[DFT-r2SCAN] amorphous InGaZnO4 of low density (5.53 g/cm³), Ga atom (with a share of the trapped electrons; neighbours O at 1.89, 1.91 and 1.94 Å; nearest metal Zn at 2.55 Å; 1.39 Å from the defect) at an O vacancy (charge 0; the missing O was bonded to 2 In, 1 Ga and 1 Zn; nearest metals Ga at 1.4 Å, Zn at 1.6 Å, In at 2.5 Å, In at 2.9 Å and Ga at 3.1 Å) (remark: such values missed their lab check; a learned potential made the glass; the sign means little, as η is near 1): ⁷¹Ga C_Q = 15.7 MHz, electric field gradient asymmetry parameter = 0.84